{"compound": "column-ordered Mg-substituted ZnO (25% of cations, whole columns along c) in the layered hexagonal structure with the buckling fixed at zero", "system": "fully relaxed Zn36Mg12O48 supercell", "method": "r²SCAN+rVV10", "average AIM (Bader) charge of Zn [e]": 1.30, "average AIM (Bader) charge of Mg [e]": 1.74, "average AIM (Bader) charge of O [e]": -1.42}